DFT results

When Re solute in tantalum nitride (TaN) (P-62m) (rich limits from the elemental reference phases or the onset of spontaneous vacancy formation, neglecting secondary compound phases) is calculated with optB86b-vdW on r2SCAN geometries (remark: the same calculation in r2SCAN missed its lab check; may not be converged with the cell's size; this route is in doubt), the activation energy for Ta-vacancy-mediated diffusion at equilibrium under Ta-rich conditions, referenced to the most stable site is 6.05 eV and the equilibrium activation energy Q for diffusion via Ta vacancies in the N-rich limit, measured from its lowest-energy site is 3.37 eV.